First-principles data

Task: estimate the DFT-PBEsol result for Hf2ZrNbO8 in P-4m2 (+1.2% biaxial strain in the (001) plane) (remark: doubtful: the average over energy may be far from the value at the Fermi level itself, and can even change the other way).
Answer: density of states within about 0.4 eV of the Fermi level 0.254 states/eV per atom